We ran HSE on neutral Znᵢ in SrZn₄Si₃ [#123] (32-atom supercell, elemental reference states) (remark: doubtful: it includes the strain energy of another functional's geometry) and found that its energy of formation is 1.72 eV.
When neutral Xeᵢ in TlSbTeO₆ [#149] (27-atom supercell, elemental reference states) is calculated with GGA-PBEsol, the energy of formation is 2.56 eV.
When a neutral V vacancy in TiV2Si6 [C222] (36-atom cell, from the pure elements) is calculated with PET-MAD-S 1.6 (machine-learned potential), the energy of formation is 3.82 eV.
When a neutral Ir-on-In antisite in MgIr2In [P4/mmm] (32-atom cell, from the pure elements) is calculated with r2SCAN+SOC, the energy of formation is 1.44 eV.
When a neutral Li vacancy in K2LiSb [Cmcm] (32-atom cell, from the pure elements) is calculated with HSE (remark: doubtful: it includes the strain energy of another functional's geometry), the energy of formation is 1.73 eV.
When neutral Bi(In) in MgInBi [#216] (24-atom supercell, elemental reference states) is calculated with PET-OMAD-S (machine-learned potential), the energy of formation is 0.19 eV.
We ran r2SCAN+rVV10 on a neutral Cr vacancy in W2CrSe4Te2 [P3m1] (36-atom cell, from the pure elements) (remark: doubtful) and found that its energy of formation is -0.40 eV.
When a neutral Ba interstitial in BaSi2 [P4332] (24-atom cell, Si-rich) is calculated with HSE (remark: doubtful: it includes the strain energy of another functional's geometry), the energy of formation is 4.99 eV.
When a neutral Te vacancy (site 4 of 4) in PtSeTe [P3m1] (36-atom cell, from the pure elements) is calculated with HSE (remark: doubtful: it includes the strain energy of another functional's geometry), the energy of formation is 1.37 eV.
When neutral Va(Au) in Y₃AuAl₃Si₂ [#157] (54-atom supercell, elemental reference states) is calculated with r2SCAN+SOC (remark: doubtful: it includes the strain energy of another functional's geometry), the energy of formation is 1.37 eV.
When neutral Ru(La) (site 3 of 3) in La₅Ru₂Sn [#69] (32-atom supercell, elemental reference states) is calculated with HSE (remark: doubtful: it includes the strain energy of another functional's geometry), the energy of formation is 1.99 eV.
When a neutral Sr interstitial in BaSrAl4O8 [P-31m] (42-atom cell, from the pure elements) is calculated with r²SCAN, the energy of formation is 5.43 eV.
When a neutral In vacancy (next to 1 N) in In5NAs4 [I-4] (30-atom cell, from the pure elements) is calculated with r2SCAN+D3(BJ)-ATM, the energy of formation is 3.96 eV.
When neutral Va(In) in InGa₃NAs₃ [#6] (32-atom supercell, elemental reference states) is calculated with r2SCAN+rVV10 (remark: doubtful: it includes the strain energy of another functional's geometry), the energy of formation is 2.76 eV.
When neutral C(N) (site 1 of 5) in Ta₅VCN₅ [#156] (48-atom supercell, elemental reference states) is calculated with GGA-PBEsol, the energy of formation is 1.87 eV.
We ran SevenNet-0 (machine-learned potential) on a neutral C vacancy (site 3 of 4) in Zr6TiC7 [R-3m] (42-atom cell, from the pure elements) and found that its energy of formation is 1.34 eV.
We ran MS0 on neutral Kᵢ in RbKZnGe [#38] (32-atom supercell, elemental reference states) (remark: doubtful: it includes the strain energy of another functional's geometry) and found that its energy of formation is 1.73 eV.
We ran MS2 on neutral Cᵢ in Ca₂PtNi₃ [#166] (24-atom supercell, elemental reference states) (remark: doubtful: it includes the strain energy of another functional's geometry) and found that its energy of formation is 0.37 eV.
When neutral Va(Si) (site 14 of 14) in ordered Sn₀.₀₆₂₅Ge₀.₀₆₂₅Si₀.₈₇₅ [#160] (48-atom supercell, elemental reference states) is calculated with mBEEF (remark: doubtful: it includes the strain energy of another functional's geometry), the energy of formation is 2.23 eV.
We ran r²SCAN on neutral Va(Cu) (site 2 of 7) in Pd₂Cu₁₃ [#2] (copper-rich, 30 atoms/cell) and found that its energy of formation is 1.12 eV.
We ran MACE-MPA-0 (machine-learned potential) on a neutral Ge-on-Ag antisite in BaMg2AgGe [I4mm] (25-atom cell, from the pure elements) and found that its energy of formation is -0.49 eV.
When a neutral N vacancy (site 4 of 4) in TaNb4CN4 [I4mm] (50-atom cell, from the pure elements) is calculated with r2SCAN+SOC (remark: doubtful: it includes the strain energy of another functional's geometry), the energy of formation is 0.91 eV.
We ran HSE on a neutral Rh-on-Sb antisite in Zr6RhSb2 [P31m] (27-atom cell, from the pure elements) (remark: doubtful: it includes the strain energy of another functional's geometry) and found that its energy of formation is 1.73 eV.
We ran r2SCAN-L on a neutral Hf interstitial in SrHfO3 [R-3] (30-atom cell, from the pure elements) and found that its energy of formation is 4.10 eV.
We ran r²SCAN on a neutral P-on-Fe antisite in hexagonal MnFeP [P-62m] (27-atom cell, from the pure elements) and found that its energy of formation is 3.82 eV.
We ran PET-OMat-S (machine-learned potential) on a neutral Ti interstitial in Ti4Zr2C5 [R-3m] (33-atom cell, from the pure elements) and found that its energy of formation is 1.65 eV.
We ran SevenNet-l3i5 (machine-learned potential) on neutral Va(Nb) in TaNb₂Si₂ [#127] (30-atom supercell, elemental reference states) and found that its energy of formation is 2.50 eV.
We ran TM on neutral Ta(Co) (next to 8 Co, 2 Nb, 1 Ta and 1 W) in TaNbWCo₉ [#38] (24-atom supercell, elemental reference states) (remark: doubtful: it includes the strain energy of another functional's geometry) and found that its energy of formation is 1.57 eV.
When a neutral Au-on-Bi antisite in Mg6AuBi2 [P-62m] (27-atom cell, from the pure elements) is calculated with HSE (remark: doubtful: it includes the strain energy of another functional's geometry), the energy of formation is 0.06 eV.
When neutral Va(Zr) in ordered Hf₀.₇₅Zr₀.₂₅P [#156] (32-atom supercell, elemental reference states) is calculated with r²SCAN, the energy of formation is 3.81 eV.
We ran rSCAN on neutral Va(Pb) in PbSe (lead monoselenide) [#164] (lead-rich, 36 atoms/cell) (remark: doubtful) and found that its energy of formation is 1.53 eV.
When a neutral Sb-on-Se antisite in La4SbP2Se [P2/m] (32-atom cell, from the pure elements) is calculated with r²SCAN, the energy of formation is 1.86 eV.